Calculated properties

According to MS-B86bl, intermetallic V$_{3}$W$_{5}$ (space group Im$\bar{3}$m, #229) (-2.4% [111] uniaxial strain) has a near-Fermi-level density of states (DOS, window half-width ≈ 0.2 eV) of 0.552 states/eV per atom.
According to LAK, intermetallic Cr$_{3}$Al (space group Pm$\bar{3}$n, #223) has a near-Fermi-level density of states (DOS, window half-width ≈ 0.2 eV) of 0.704 states/eV per atom.